First-principles data

MoSi2 (space group I4/mmm), free-standing 1.81 nm thick (110) film, 8 atomic layers, with 5.6 N atoms/nm² adsorbed in an ordered layer on the top face | RPBE on rescaled r²SCAN geometries (remark: not checked against measurements) | E$_{ads}$ per N atom (vs. ½ N$_{2}$, negative = exothermic, ZPE excluded): -0.21 eV
RuAl (ruthenium aluminide) (space group Pm$\bar{3}$m, cubic), self-supporting film (orientation (100), thickness 0.75 nm), 5 atomic layers, Al-terminated on both sides, ordered N adlayer of 5.6 atoms/nm² on the top surface | DFT (r2SCAN) (remark: not checked against measurements; the adsorbed layer is unstable against desorbing as molecules) | E$_{ads}$ per N atom (vs. ½ N$_{2}$, negative = exothermic, ZPE excluded): 0.13 eV